rev-vdW-DF2 gives the decomposition of surface-bound CCHCHC(CH)CHC to surface-bound CCHCHC(C)CHC and hydrogen adatom on Rh(111) (remark: not checked against measurements) a ΔE of reaction with adsorbates at infinite separation of -0.15 eV.
DFT-r2SCAN predicts that the F–H complex (F_i–H_i) in baddeleyite-type hafnium oxide (net spin moment: 1 μB for charge -1, 0 μB for charge -2, metastable defect configuration for charge -2) (remark: one charge is never the lowest (negative U); the pair isn't bound at some charges; one charge would lose its carrier to a band) has an offset ΔQ of the potential energy curve minima for charge states -1 and -2 of 1.70 amu^½ Å and a peak atomic displacement for the -1/-2 charge-state pair of 0.12 Å.
PBE0-D4//rev-vdW-DF2 gives the sublimation 1/2 Zr2(C8H13O3)2(OiPr)6(s) → ZrC17H34O6(g) (C8H13O3 has SMILES CC([O-])=CC(=O)OC(C)(C)C) (molecular crystal, space group P-1, 2 formula units per primitive cell) (remark: the same calculation in rev-vdW-DF2 missed its lab check on differences between like compounds) an energy of sublimation in the static-lattice approximation of 152.2 kJ mol⁻¹ and a latent heat of sublimation at 298 K of 148.2 kJ mol⁻¹.
B2GP-PLYP-D3(BJ)//ωB97X-D3(BJ) predicts that the gas-phase dissociative ionization e⁻ + GaH2(OH) → GaH2⁺ + OH + 2 e⁻ (remark: not checked against measurements) has a reaction threshold energy from thermochemistry at 0 K of 11.57 eV.
harmonic transition-state theory on r²SCAN+rVV10//rev-vdW-DF2 predicts that the bond-scission step CH3C(O)2CHC(CH3)O(a) → acac(a) + O(a) on the Mo(111) slab (acac: acetylacetonate) (remark: the same calculation in rev-vdW-DF2 missed its lab check on barriers) has a log10 k_fwd (s⁻¹) at 200 °C of 9.3, a log10 k_fwd (s⁻¹) at 300 °C of 10.0, a log10 k_fwd (s⁻¹) at 400 °C of 10.6 and a log₁₀(k_−1/s⁻¹), reverse step, per site with θ = 1 for each reacting adsorbate, T = 300 °C of 2.6.
LAK + Boltzmann transport with a constant mean free path gives BaPtGe3 (I4mm) (r2SCAN structure) (remark: not checked against measurements) a transverse ordinary magnetoresistance Δρ/ρ0 (three-axis mean, B × mean free path = 100 T·nm) of 1.4 %, a transverse ordinary magnetoresistance Δρ/ρ0 (three-axis mean, B × mean free path = 1000 T·nm) of 38 %, an orbital Δρ/ρ (B ∥ I, three-axis average, Bℓ = 100 T nm) of 0.66 % and an orbital Δρ/ρ (B ∥ I, three-axis average, Bℓ = 1000 T nm) of 13 %.
HISS gives interstitial H in amorphous Ga-Zn oxide (Ga:Zn = 1:1) (mean over sites) (remark: a learned potential made the glass; not checked against measurements; some of its traps are shallow in r2SCAN, and may ionise in a larger cell) an energy difference at charge -1 (hydroxyl next to two trapped electrons minus hydride) of -0.06 eV.
transition-state theory with Eckart tunneling on ωB97M-V//ωB97X-D3(BJ) predicts that the gas-phase insertion WF6 + SiH2 → W(SiH2F)F5 (remark: this method missed its lab check on rates; may be far slower at low pressure) has a log₁₀[k∞(100 °C)/(cm³ molec⁻¹ s⁻¹)] of -14.7, a log₁₀[k∞(200 °C)/(cm³ molec⁻¹ s⁻¹)] of -14.2, a log₁₀[k∞(300 °C)/(cm³ molec⁻¹ s⁻¹)] of -13.8 and a log₁₀[k∞(400 °C)/(cm³ molec⁻¹ s⁻¹)] of -13.6.